Computed values

formula  symmetry  functional  electron effective mass m* [m₀]
trigonal MgMn₂Sb₂  P3̄m1  DFT (r2SCAN)  0.64